First-principles data

Within DFT (r2SCAN), Zr8C3ON4 in R-3m is found to have a Bader volume averaged over Zr sites of 11.6 Å3, a Bader volume averaged over C sites of 14.2 Å3, a Bader volume averaged over O sites of 11.9 Å3 and a Bader volume averaged over N sites of 12.9 Å3.
Sc4Ga5Si2 in P2/m was studied in DFT (r2SCAN), where its Bader volume averaged over Sc sites equals 11.9 Å3, its Bader volume averaged over Ga sites equals 22.1 Å3 and its Bader volume averaged over Si sites equals 21.1 Å3.
Na6GeI8 in Fm-3m was studied in r²SCAN+rVV10, where its Bader volume averaged over Na sites equals 10.0 Å3, its Bader volume averaged over Ge sites equals 19.9 Å3 and its Bader volume averaged over I sites equals 53.4 Å3.
NaP7 in I41/acd was studied in DFT (r2SCAN), where its Bader volume averaged over Na sites equals 10.9 Å3 and its Bader volume averaged over P sites equals 24.8 Å3.